DFT results

Within HSE06 + Boltzmann transport with a constant mean free path, Y$_{5}$Al$_{3}$C$_{4}$ [P4/mbm, no. 127] (r2SCAN-relaxed structure) (remark: the same calculation in r2SCAN missed its lab check) is found to have an apparent carrier density from the size of the mean Hall coefficient at 295 K of 0.821 ×10²² cm⁻³ and a Hall mobility at 295 K per nm of mean free path of 2.33 cm²/(V s).

CsCl-type LiPb (r2SCAN-relaxed structure) was studied in PBEsol + Boltzmann transport with a constant mean free path (remark: the same calculation in r2SCAN missed its lab check; the lattice has imaginary phonons at 295 K in one or more functionals), where its apparent carrier density from the size of the mean Hall coefficient at 295 K equals 39.8 ×10²² cm⁻³ and its Hall mobility at 295 K per nm of mean free path equals 0.185 cm²/(V s).

Within PBEsol + Boltzmann transport with a constant mean free path, PuNi3-type YIr$_{3}$ (r2SCAN-relaxed structure) (remark: the same calculation in r2SCAN missed its lab check) is found to have an apparent carrier density from the size of the mean Hall coefficient at 295 K of 7.38 ×10²² cm⁻³ and a Hall mobility at 295 K per nm of mean free path of 0.598 cm²/(V s).

Ta$_{3}$Al$_{2}$C [P4$_{1}$32, no. 213] (r2SCAN-relaxed structure) was studied in r2SCAN + Boltzmann transport with a constant mean free path (remark: this method missed its lab check), where its apparent carrier density from the size of the mean Hall coefficient at 295 K equals 0.437 ×10²² cm⁻³ and its Hall mobility at 295 K per nm of mean free path equals 4.22 cm²/(V s).

Within LAK + Boltzmann transport with a constant mean free path, Ba3Rh4Ge16 [I4/mmm] (r2SCAN structure) (remark: the same calculation in r2SCAN missed its lab check) is found to have an apparent carrier density from the size of the mean Hall coefficient at 295 K of 6.81 ×10²² cm⁻³ and a Hall mobility at 295 K per nm of mean free path of 0.427 cm²/(V s).

PbTaSe$_{2}$ [P$\bar{6}$m2, no. 187] (r2SCAN-relaxed structure) was studied in r2SCAN with spin–orbit coupling + Boltzmann transport with a constant mean free path (remark: the same calculation in r2SCAN missed its lab check; the lattice has imaginary phonons at 295 K in one or more functionals; so anisotropic that a polycrystal's value can lie far from the mean), where its apparent carrier density from the size of the mean Hall coefficient at 295 K equals 1.25 ×10²² cm⁻³ and its Hall mobility at 295 K per nm of mean free path equals 2.40 cm²/(V s).

BaZn2Si2 [I4/mmm] (r2SCAN structure) was studied in HSE06 + Boltzmann transport with a constant mean free path (remark: the same calculation in r2SCAN missed its lab check), where its apparent carrier density from the size of the mean Hall coefficient at 295 K equals 0.958 ×10²² cm⁻³ and its Hall mobility at 295 K per nm of mean free path equals 2.11 cm²/(V s).

Within PBEsol + Boltzmann transport with a constant mean free path, shandite Ni$_{3}$Sn$_{2}$S$_{2}$ (r2SCAN-relaxed structure) (remark: the same calculation in r2SCAN missed its lab check) is found to have an apparent carrier density from the size of the mean Hall coefficient at 295 K of 1.88 ×10²² cm⁻³ and a Hall mobility at 295 K per nm of mean free path of 1.59 cm²/(V s).